First-principles data

crystal & symmetry & system & functional & remark & result \\
\hline
NaLaTi2O6 & R3 & neutral Ti-on-La antisite, 40-atom cell, from the pure elements & PBEsol & doubtful & ΔE_f 3.2 eV \\
Ga2IrZr & Cmcm, no. 63 & - & PBEsol & without LO-TO splitting & ω_max(Γ) 248 cm⁻¹ \\
BiAg2BaAs & P4/nmm, no. 129 & Rb_{Ba}, 1/8 substitution & r2SCAN+rVV10 & doubtful & substitution energy 1.8 eV \\
Zr6C2N & P42/mnm & - & PET-OMAD-S (machine-learned potential) & - & B_0 157 GPa \\
TiPt2Ni2Si3 & P2, no. 3 & - & PET-OMat-S (machine-learned potential) & doubtful: the cell and its end members may not have kept one structure & excess enthalpy over a mechanical mixture of Cmm2 Ni4TiSi3 and Cmm2 Pt4TiSi3 13.01 meV atom⁻¹ \\
Cu4Ag2Pt & R3m, no. 160 & - & r²SCAN & - & enthalpy of formation 0.0 eV per atom \\
WCo5Si4 & P4/mmm, no. 123 & - & r²SCAN & - & magnetic moment per atom 0.4 μB/atom \\
Co2VNb (1 1 0) & P4/mmm, no. 123 & d_slab = 5.9 Å & PET-OMat-S (machine-learned potential) & - & surface formation energy 2.3 J/m2 \\
RuMoHf2 (1 1 0) & P4/mmm, no. 123 & d_slab = 9.1 Å & r²SCAN & - & DOS within ~0.2 eV of E_F 1.123 states/eV per atom \\
Ta6GeSe11 & P-62m, no. 189 & near pair & LDA & doubtful: it includes the strain energy of another functional's geometry & pair interaction energy (negative = attractive) -0.456 eV \\
NaO (disodium peroxide) & P63/mmc, no. 194 & (11-20) surface plane, d_slab = 5.5 Å & r²SCAN & - & electron affinity 1.2 eV \\
K6O2Se (11-20) & P-31m, no. 162 & d_slab = 13.8 Å & HSE06 & - & valence band maximum below the vacuum level 2.7 eV \\
Heusler SnPd2Y (1 1 0) & - & d_slab = 4.7 Å & WC & doubtful & DOS within ~0.2 eV of E_F 0.529 states/eV per atom \\
GaScMg (10-10) & P63/mmc, no. 194 & d_slab = 8.2 Å & HSE06 & - & theoretical E_g 0.0 eV \\
SnAu2 (1 0 1) & I4/mmm, no. 139 & d_slab = 13.6 Å & r²SCAN & - & surface formation energy 0.6 J/m2 \\
W5As4 (1 1 0) & I4/m, no. 87 & d_slab = 20.3 Å & HSE06 & doubtful: it includes the strain energy of another functional's geometry & surface formation energy 1.1 J/m2 \\